r2SCAN+SOC gives triclinic Au$_{2}$Cu$_{13}$ in No. 2 a DOS within ~0.4 eV of E$_{F}$ of 0.285 states/eV per atom.
r2SCAN predicts that neutral antisite nickel on the titanium sublattice in rhombohedral Ti$_{2}$Ni$_{3}$Cu$_{3}$ in No. 155 (32-atom simulation cell) has a mean outward NN displacement Δr around the defect of -0.055 angstrom and a largest displacement of a host atom of 0.215 angstrom.
AM05 gives the trigonal CsKNa$_{2}$Te$_{2}$ (10$\bar{1}$0) surface in No. 164 (18.5 Å thick film) an ionization potential of 3.67 eV.
r2SCAN predicts that molybdenum at the hafnium position (next to 6 N) in trigonal HfNbCN in No. 156 (12.5% Mo doping) has a DOS within ~0.4 eV of E$_{F}$ of 0.330 states/eV per atom.
r2SCAN gives the orthorhombic AgInBi (001) surface in No. 71 (17.6 Å thick film) (remark: doubtful) a DOS within ~0.2 eV of E$_{F}$ of 0.413 states/eV per atom.
HSE06 gives beryllium at the platinum position (site 3 of 3) in tetragonal Pt$_{3}$Al in No. 127 (sublattice concentration 1/24) a substitution energy of -0.41 eV.
PBEsol predicts that the tetragonal BaAu$_{2}$ (110) surface in No. 141 (9.4 Å thick film) has a vacuum work function of 2.85 eV.
PBEsol gives a neutral As vacancy (site 3 of 4) in Al3As2Sb in Pm (48-atom cell) (remark: doubtful) a net spin magnetic moment per cell of 0.497 μB and a largest single-site spin moment (m$_{max}$) of 0.077 μB.
HSE06 gives calcium at the cadmium position in zinc-blende cadmium(II) sulfide in No. 216 (sublattice concentration 1/16) a substitution energy of -2.42 eV.
r2SCAN gives the neutral zirconium self-interstitial in monoclinic Hf$_{2}$Zr$_{2}$Co$_{2}$In$_{5}$ in No. 10 (33-atom simulation cell) a DOS within ~0.4 eV of E$_{F}$ of 0.510 states/eV per atom.
WC predicts that the (100) surface of Ca6ZnAl in I4/mmm (13.2 Å film) (remark: doubtful: it includes the strain energy of another functional's geometry) has a surface energy γ of 0.77 J/m2.
r2SCAN gives the neutral platinum self-interstitial in monoclinic Pt$_{7}$PdGe$_{2}$Si$_{6}$ in No. 6 (32-atom simulation cell) a DOS within ~0.4 eV of E$_{F}$ of 0.237 states/eV per atom.